Calculated properties

step in which adsorbed Ir(CH<sub>2</sub>CHCH<sub>2</sub>)<sub>2</sub> and adsorbed O react to give adsorbed Ir(CH<sub>2</sub>CHCH<sub>2</sub>)(CH<sub>2</sub>CHCH) and adsorbed OH on Ir(111) by optB88-vdW//rev-vdW-DF2 (remark: the same calculation in rev-vdW-DF2 missed its lab check) -> activation energy E<sub>a</sub> (reference: reactants adsorbed separately) 1.18 eV